Q: What does DFT (r2SCAN) give for Cd2UOsO8 (Cmmm)?
A: The computed minimum direct band gap with spin-orbit coupling is 0.47 eV.

Task: estimate the DFT (r2SCAN) result for Ca3NiIn3Ge2 (P-62m).
Answer: reflectivity at 450 nm 50 %, reflectivity at 550 nm 59 %, reflectivity at 633 nm 59 % and reflectivity at 650 nm 58 %